Computed values

Formula & Case & Theory & Remark & Result \\
\hline
aqueous Ge–O cleavage reaction between F⁻ and Ge(OH)3-OSiH3 (a molecular model of the oxide of SiGe) & no extra explicit H2O, [etchant] = 1 M, associative mechanism & ωB97M-V/SMD//B3LYP-D4 & this method missed its lab check; with so few waters the separated reactants lie too high, so the etchant seems too reactive & G_rel of the reactant complex (RC) at 25 °C, with the infinitely separated reactants set to zero -36.6 kJ/mol; relative Gibbs energy of TS1 (Ge-F formation, 25 °C, separated reactants taken as zero) -30.0 kJ/mol; ΔG of the adduct intermediate with respect to the separate reactants at 25 °C -77.1 kJ/mol; ΔG of TS2 vs. separated reactants (Ge–O cleavage, 25 °C) -4.6 kJ/mol; Gibbs free energy of the product complex relative to the separated reactants at 25 °C -21.1 kJ/mol \\
aqueous Si–N bond cleavage in Si(NH2)2(OH)-NH2 (Si3N4 cluster model) by H2O with the assistance of NH3 & 3 additional explicit water molecules, 1 M etchant, direct pathway without adduct formation & ωB97M-V/SMD//B3LYP-D4 & this method missed its lab check & G_rel of the reactant complex (RC) at 25 °C, with the infinitely separated reactants set to zero 18.9 kJ/mol; free energy of activation (ΔG‡) measured from the separate reactants for Si-N bond rupture accompanied by Si-O bond formation and hydrogen transfer at 25 °C 58.9 kJ/mol; Gibbs free energy of the product complex relative to the separated reactants at 25 °C -33.8 kJ/mol \\
reaction of the HF2⁻ anion with Si(OH)2F–OSi(OH)3 (model compound for SiO2) that cleaves the Si–O linkage in water & no extra explicit H2O, [etchant] = 1 M, associative mechanism & ωB97M-V/SMD//B3LYP-D4 & this method missed its lab check; with so few waters the separated reactants lie too high, so the etchant seems too reactive & G_rel of the reactant complex (RC) at 25 °C, with the infinitely separated reactants set to zero -16.2 kJ/mol; relative Gibbs energy of TS1 (Si-F formation, 25 °C, separated reactants taken as zero) 1.9 kJ/mol; ΔG of the adduct intermediate with respect to the separate reactants at 25 °C -16.8 kJ/mol; ΔG‡ of the second TS (Si–O scission with H transfer, 25 °C) measured from the separated reactants 20.9 kJ/mol; Gibbs free energy of the product complex relative to the separated reactants at 25 °C -37.6 kJ/mol \\
the aqueous cleavage of the Si-N bond of SiF3-N(SiH3)2 (a cluster model of silicon nitride) by HF2⁻ & no further explicit waters, etchant at 1 mol/L, associative path & r²SCAN-D4/SMD//B3LYP-D4 & this method missed its lab check; with so few waters the separated reactants lie too high, so the etchant seems too reactive & G_rel of the reactant complex (RC) at 25 °C, with the infinitely separated reactants set to zero 23.9 kJ/mol; G_rel of the 1st intermediate (adduct, T = 25 °C, referenced to separated reactants) -34.0 kJ/mol; ΔG(TS2, Si–F formation + H transfer) vs. separated reactants at 25 °C 9.7 kJ/mol; ΔG of the second intermediate vs. separated reactants (adduct, 25 °C) -82.8 kJ/mol; Gibbs free energy change from the isolated reactants to transition state 3 (silicon–nitrogen bond scission) at 25 °C -74.4 kJ/mol; Gibbs free energy of the product complex relative to the separated reactants at 25 °C -86.9 kJ/mol \\
wet-etch step in which aqueous F⁻ together with NH4⁺ breaks the Ge-Si bond of GeH(SiH3)(OH)-SiH3 (cluster model for SiGe) & microsolvated by 3 additional H2O, c(preassociated etchant) = 1 mol/L, direct path without an adduct & LC-ωPBE-D3(BJ)/SMD//B3LYP-D4 & this method missed its lab check & G_rel of the reactant complex (RC) at 25 °C, with the infinitely separated reactants set to zero 26.2 kJ/mol; G_rel of the intermediate after bond scission and attachment of a new group to the center (25 °C, reference: separated reactants) 149.1 kJ/mol; ΔG‡(TS2, H transfer) measured from the separated reactants at 25 °C 146.2 kJ/mol; Gibbs free energy of the product complex relative to the separated reactants at 25 °C 25.6 kJ/mol \\
Si–O bond cleavage in SiF3-OZr(OH)3 (zirconium silicate cluster model) by HF2⁻ in aqueous solution & 3 extra explicit H2O, [etchant] = 1 M, associative pathway & r²SCAN-D4/SMD//B3LYP-D4 & this method missed its lab check; includes the metal's uptake of water; the metal may hold too few waters; forms with a further bridge, which can be much lower, were left out & G_rel of the reactant complex (RC) at 25 °C, with the infinitely separated reactants set to zero -44.4 kJ/mol; relative Gibbs energy of TS1 (Si-F formation, 25 °C, separated reactants taken as zero) -36.9 kJ/mol; G_rel of the 1st intermediate (adduct, T = 25 °C, referenced to separated reactants) -70.4 kJ/mol; ΔG‡(TS2, H transfer) measured from the separated reactants at 25 °C -45.2 kJ/mol; ΔG of the second intermediate vs. separated reactants (adduct, 25 °C) -55.0 kJ/mol; ΔG(isolated reactants → TS3) at 25 °C with the Si-F bond forming in TS3 -35.7 kJ/mol \\
the aqueous oxidation of the Si-H bond of Si(OSiH3)2(SiH3)-H (a cluster model of silicon's native oxide) by peracetic acid with HF & 3 further explicit waters, etchant at 1 mol/L, its parts already together, multistep oxidation & PBE0-D3(BJ)/SMD//B3LYP-D4 & this method missed its lab check & G_rel of the reactant complex (RC) at 25 °C, with the infinitely separated reactants set to zero 24.5 kJ/mol; activation free energy ΔG‡ from the isolated reactants to TS1 at 25 °C (H transfer with formation of the Si-O bond) 64.6 kJ/mol; ΔG of the adduct intermediate with respect to the separate reactants at 25 °C 62.3 kJ/mol; relative Gibbs free energy of transition state 2 vs. separated reactants, H–O bond forming, Si–H and O–O bonds breaking and 2 H transfers, at 25 °C 87.6 kJ/mol; Gibbs free energy of the product complex relative to the separated reactants at 25 °C -435.5 kJ/mol \\
oxidation of the Al–N bond in the AlN cluster model Al(OH)2(H2O)-NH2 by H2O2 in aqueous solution & 3 additional explicit water molecules, 1 M etchant, stepwise oxidation & LC-ωPBE-D3(BJ)/SMD//B3LYP-D4 & this method missed its lab check; includes the metal's uptake of water; the metal may hold too few waters & G_rel of the reactant complex (RC) at 25 °C, with the infinitely separated reactants set to zero 10.0 kJ/mol; G(TS1) − ΣG(isolated reactants) at 25 °C (Al–O bond formation and 2 H transfers) 46.7 kJ/mol; relative Gibbs energy ΔG of the intermediate (bond uncleaved, incoming non-water group bound to the metal, 25 °C, separated reactants as zero) 25.4 kJ/mol; ΔG(TS2) vs. separated reactants (N–O forming, Al–N and O–O breaking, H transfer, 25 °C) 175.5 kJ/mol; Gibbs free energy of the product complex relative to the separated reactants at 25 °C -91.4 kJ/mol \\
aqueous Si–O bond cleavage by H2O, assisted by H3PO4, in the low-k organosilicate model cluster Si(CH3)F2-OSiH3 & 3 extra explicit H2O, [etchant] = 1 M, associative pathway & r²SCAN-D4/SMD//B3LYP-D4 & this method missed its lab check & G_rel of the reactant complex (RC) at 25 °C, with the infinitely separated reactants set to zero 23.5 kJ/mol; relative Gibbs energy of TS1 (Si-O formation, 25 °C, separated reactants taken as zero) 54.1 kJ/mol; G_rel of the 1st intermediate (adduct, T = 25 °C, referenced to separated reactants) 48.5 kJ/mol; ΔG of the second intermediate vs. separated reactants (adduct, 25 °C) 49.6 kJ/mol; Gibbs energy ΔG at 25 °C of transition state 3 (silicon–oxygen bond cleavage accompanied by hydrogen transfer) referenced to infinitely separated reactants 50.0 kJ/mol; Gibbs free energy of the product complex relative to the separated reactants at 25 °C 28.9 kJ/mol \\
the aqueous cleavage of the Si-O bond of Si(OSiH3)2F-OSiH3 (a cluster model of SiO2) by water (helped by acetic acid) & 3 further explicit waters, etchant at 1 mol/L, associative path & LC-ωPBE-D3(BJ)/SMD//B3LYP-D4 & this method missed its lab check & G_rel of the reactant complex (RC) at 25 °C, with the infinitely separated reactants set to zero 29.1 kJ/mol; relative Gibbs energy of TS1 (Si-O formation, 25 °C, separated reactants taken as zero) 50.6 kJ/mol; ΔG of the adduct intermediate with respect to the separate reactants at 25 °C 38.8 kJ/mol; relative Gibbs energy of TS2 at 25 °C (Si-O cleavage and 2 H transfers, separated reactants set to zero) 58.9 kJ/mol; Gibbs free energy of the product complex relative to the separated reactants at 25 °C 29.6 kJ/mol \\
Ge–Si bond oxidation by aqueous H2O2/NH3 in the Ge(OH)3-SiH3 cluster model of SiGe & 1 mol dm⁻³ preassociated etchant, 3 further water molecules treated explicitly, oxidation in more than one elementary step & PBE0-D3(BJ)/SMD//B3LYP-D4 & this method missed its lab check & G_rel of the reactant complex (RC) at 25 °C, with the infinitely separated reactants set to zero 15.7 kJ/mol; relative Gibbs energy of TS1 (Si-O formation, 25 °C, separated reactants taken as zero) 41.9 kJ/mol; Gibbs energy at 25 °C of intermediate 1 (bond not yet cleaved) with respect to the infinitely separated reactants 28.8 kJ/mol; G(INT2) − G(separated reactants) at 25 °C (bond cleaved, no new bond in its place) -13.8 kJ/mol; Gibbs energy of the third transition state relative to the separated reactants (Ge-O forms, O-O breaks and 2 H transfers, 25 °C) 29.0 kJ/mol; Gibbs free energy of the product complex relative to the separated reactants at 25 °C -414.9 kJ/mol \\
oxidation of Si(OH)3-H at the Si-H bond by aqueous H2O2 in the presence of HCl & 1 mol dm⁻³ preassociated etchant, 3 further water molecules treated explicitly, oxidation in more than one elementary step & DLPNO-CCSD(T)/CBS//B3LYP-D4 plus ωB97M-V/SMD solvation & this method missed its lab check & G_rel of the reactant complex (RC) at 25 °C, with the infinitely separated reactants set to zero 18.0 kJ/mol; G(TS1) − ΣG(isolated reactants) at 25 °C (Si–O bond formation and 2 H transfers) 68.0 kJ/mol; ΔG of the adduct intermediate with respect to the separate reactants at 25 °C 47.5 kJ/mol; relative Gibbs free energy of transition state 2 vs. separated reactants, H–O bond forming, Si–H and O–O bonds breaking and 2 H transfers, at 25 °C 107.3 kJ/mol; Gibbs free energy of the product complex relative to the separated reactants at 25 °C -454.8 kJ/mol \\
Si-B bond cleavage of the [SiH2(OH)-BH3]⁻ cluster (model of Si:B) by NH2O⁻ (aq) & 3 additional explicit water molecules, 1 M etchant, direct pathway without adduct formation & LC-ωPBE-D3(BJ)/SMD//B3LYP-D4 & this method missed its lab check; continuum solvation is poor at so high a charge & G_rel of the reactant complex (RC) at 25 °C, with the infinitely separated reactants set to zero 16.4 kJ/mol; Gibbs free energy of the first transition state (H transfer) relative to the separated reactants at 25 °C 127.5 kJ/mol; Gibbs free energy of the intermediate (bond intact) relative to the separated reactants at 25 °C 76.9 kJ/mol; relative Gibbs free energy of transition state 2 vs. separated reactants, Si–O bond forming and Si–B bond breaking, at 25 °C 81.6 kJ/mol; Gibbs free energy of the product complex relative to the separated reactants at 25 °C -79.2 kJ/mol \\
aqueous-phase reaction SiH3-SiH3 + OH⁻ (Si–Si cleavage, Si cluster model) & no extra explicit H2O, [etchant] = 1 M, associative mechanism & DLPNO-CCSD(T)/CBS//B3LYP-D4 plus ωB97M-V/SMD solvation & this method missed its lab check; with so few waters the separated reactants lie too high, so the etchant seems too reactive & G_rel of the reactant complex (RC) at 25 °C, with the infinitely separated reactants set to zero 14.7 kJ/mol; G_rel of the 1st intermediate (adduct, T = 25 °C, referenced to separated reactants) -11.7 kJ/mol; ΔG of the second intermediate vs. separated reactants (bond broken, new group bound to the center, 25 °C) -28.7 kJ/mol; ΔG‡ for H transfer via TS3 measured from the separated reactants at 25 °C -17.1 kJ/mol; Gibbs free energy of the product complex relative to the separated reactants at 25 °C -97.3 kJ/mol \\
aqueous reaction Si(OH)F2-OH + H2PO4⁻ (Si–O bond scission) & 3 extra explicit H2O, [etchant] = 1 M, associative pathway & ωB97M-V/C-PCM//B3LYP-D4 & this method missed its lab check & G_rel of the reactant complex (RC) at 25 °C, with the infinitely separated reactants set to zero -21.2 kJ/mol; relative Gibbs energy of TS1 (Si-O formation, 25 °C, separated reactants taken as zero) 3.6 kJ/mol; G_rel of the 1st intermediate (adduct, T = 25 °C, referenced to separated reactants) -15.3 kJ/mol; ΔG‡(TS2, H transfer) measured from the separated reactants at 25 °C 18.5 kJ/mol; ΔG of the second intermediate vs. separated reactants (adduct, 25 °C) 15.8 kJ/mol; Gibbs free energy change from the isolated reactants to transition state 3 (silicon–oxygen bond scission) at 25 °C 22.3 kJ/mol \\
the aqueous oxidation of the Ge-H bond of Ge(SiH3)2(OH)-H (a cluster model of SiGe) by HO2⁻ & 3 further explicit waters, etchant at 1 mol/L, one-step oxidation & PBE0-D3(BJ)/SMD//B3LYP-D4 & this method missed its lab check & G_rel of the reactant complex (RC) at 25 °C, with the infinitely separated reactants set to zero 19.5 kJ/mol; relative Gibbs energy of the TS referenced to separated reactants (Ge-O forms, H-O forms, Ge-H breaks, O-O breaks, H transfers, 25 °C) 96.8 kJ/mol; Gibbs free energy of the product complex relative to the separated reactants at 25 °C -358.0 kJ/mol \\
rupture of the Si-N bond of Si(OH)3-N(SiH3)2 (cluster model of silicon nitride) by CH3COOH in aqueous solution & 3 extra explicit H2O, [etchant] = 1 M, associative pathway & ωB97M-V/C-PCM//B3LYP-D4 & this method missed its lab check & G_rel of the reactant complex (RC) at 25 °C, with the infinitely separated reactants set to zero 17.0 kJ/mol; relative Gibbs energy of TS1 (Si-O formation, 25 °C, separated reactants taken as zero) 83.3 kJ/mol; ΔG of the adduct intermediate with respect to the separate reactants at 25 °C 51.8 kJ/mol; ΔG of TS2 vs. separated reactants (Si–N cleavage, 25 °C) 52.3 kJ/mol; Gibbs free energy of the product complex relative to the separated reactants at 25 °C 15.0 kJ/mol \\
Si–O cleavage reaction SiF3–OHf(OH)3 + F⁻ in water (hafnium silicate cluster model) & 3 extra explicit H2O, [etchant] = 1 M, associative pathway & ωB97M-V/SMD//B3LYP-D4 & this method missed its lab check; includes the metal's uptake of water; the metal may hold too few waters; forms with a further bridge, which can be much lower, were left out & G_rel of the reactant complex (RC) at 25 °C, with the infinitely separated reactants set to zero -43.8 kJ/mol; relative Gibbs energy of TS1 (Si-F formation, 25 °C, separated reactants taken as zero) -36.6 kJ/mol; G_rel of the 1st intermediate (adduct, T = 25 °C, referenced to separated reactants) -61.1 kJ/mol; ΔG(separated reactants → TS2) at 25 °C with 2 H transfers in TS2 -18.5 kJ/mol; ΔG of the second intermediate vs. separated reactants (adduct, 25 °C) -39.1 kJ/mol; ΔG(TS3) vs. separated reactants (Si–O formation, H transfer, 25 °C) -22.4 kJ/mol \\
Si–O bond hydrolysis of Si(OH)3-OH in water & in neat water with 4 additional explicit waters, associative route & r²SCAN-D4/SMD//B3LYP-D4 & this method missed its lab check & G_rel of the reactant complex (RC) at 25 °C, with the infinitely separated reactants set to zero 5.5 kJ/mol; G_rel of the 1st intermediate (adduct, T = 25 °C, referenced to separated reactants) 72.8 kJ/mol; ΔG of the second intermediate vs. separated reactants (adduct, 25 °C) 52.8 kJ/mol; Gibbs free energy change from the isolated reactants to transition state 3 (silicon–oxygen bond scission) at 25 °C 58.4 kJ/mol; Gibbs free energy of the product complex relative to the separated reactants at 25 °C 3.8 kJ/mol \\
the aqueous cleavage of the Sn-O bond of Sn(OH)3-OSn(OH)2CH3 (a cluster model of a tin-oxo resist) by OH⁻ & 3 further explicit waters, etchant at 1 mol/L, hydrolysis & ωB97M-V/C-PCM//B3LYP-D4 & this method missed its lab check; includes the metal's uptake of water; the metal may hold too few waters; forms with a further bridge, which can be much lower, were left out & G_rel of the reactant complex (RC) at 25 °C, with the infinitely separated reactants set to zero -116.5 kJ/mol; activation free energy ΔG‡ for breaking the Sn-O bond at 25 °C (referenced to infinitely separated reactants) -77.4 kJ/mol; Gibbs free energy of the product complex relative to the separated reactants at 25 °C -94.1 kJ/mol \\
Ti–O bond-breaking reaction of Ti(OH)3-OTi(OH)3 (TiO2 cluster model) in water with NH2OH as the O-nucleophile & 3 additional explicit water molecules, 1 M etchant, pathway in which the metal first binds the incoming group & PBE0-D3(BJ)/SMD//B3LYP-D4 & this method missed its lab check; includes the metal's uptake of water; the metal may hold too few waters; forms with a further bridge, which can be much lower, were left out & G_rel of the reactant complex (RC) at 25 °C, with the infinitely separated reactants set to zero -4.3 kJ/mol; activation free energy ΔG‡ from the isolated reactants to TS1 at 25 °C (H transfer with formation of the Ti-O bond) 12.6 kJ/mol; relative Gibbs energy ΔG of the intermediate (bond uncleaved, incoming non-water group bound to the metal, 25 °C, separated reactants as zero) -1.0 kJ/mol; ΔG of TS2 vs. separated reactants (Ti–O cleavage, 25 °C) 42.2 kJ/mol; Gibbs free energy of the product complex relative to the separated reactants at 25 °C 22.2 kJ/mol \\
HF-induced splitting of the Si–N bond in a water-solvated silicon nitride cluster (Si(NH2)2(OH)-NHSiH3) & 6 extra explicit H2O, [etchant] = 1 M, associative pathway & ωB97M-V/SMD//B3LYP-D4 & this method missed its lab check & G_rel of the reactant complex (RC) at 25 °C, with the infinitely separated reactants set to zero -9.0 kJ/mol; relative Gibbs energy of TS1 (Si-O formation, 25 °C, separated reactants taken as zero) 10.7 kJ/mol; G_rel of the 1st intermediate (adduct, T = 25 °C, referenced to separated reactants) -0.2 kJ/mol; ΔG‡(TS2, H transfer) measured from the separated reactants at 25 °C 1.3 kJ/mol; ΔG of the second intermediate vs. separated reactants (adduct, 25 °C) -7.0 kJ/mol; ΔG‡ for H transfer via TS3 measured from the separated reactants at 25 °C 1.1 kJ/mol \\
the aqueous cleavage of the Ge-Si bond of Ge(OH)F2-SiH3 (a cluster model of SiGe) by water & 3 further explicit waters, in pure water, associative path & ωB97M-V/SMD//B3LYP-D4 & this method missed its lab check & G_rel of the reactant complex (RC) at 25 °C, with the infinitely separated reactants set to zero 12.1 kJ/mol; activation free energy ΔG‡ from the isolated reactants to TS1 at 25 °C (H transfer with formation of the Ge-O bond) 48.6 kJ/mol; ΔG of the adduct intermediate with respect to the separate reactants at 25 °C 25.0 kJ/mol; ΔG‡ of the second TS (Ge–Si scission with H transfer, 25 °C) measured from the separated reactants 194.6 kJ/mol; Gibbs free energy of the product complex relative to the separated reactants at 25 °C 5.6 kJ/mol \\
the aqueous cleavage of the Si-O bond of Si(C6H5)(OH)2-OSiH3 (a cluster model of a low-k film or a silane's monolayer) by water & 3 further explicit waters, in pure water, associative path & ωB97M-V/C-PCM//B3LYP-D4 & this method missed its lab check & G_rel of the reactant complex (RC) at 25 °C, with the infinitely separated reactants set to zero 9.1 kJ/mol; relative Gibbs energy of TS1 (Si-O formation, 25 °C, separated reactants taken as zero) 53.4 kJ/mol; G_rel of the 1st intermediate (adduct, T = 25 °C, referenced to separated reactants) 52.5 kJ/mol; ΔG‡(TS2, H transfer) measured from the separated reactants at 25 °C 94.6 kJ/mol; ΔG of the second intermediate vs. separated reactants (adduct, 25 °C) 96.4 kJ/mol; Gibbs free energy of the product complex relative to the separated reactants at 25 °C 27.1 kJ/mol \\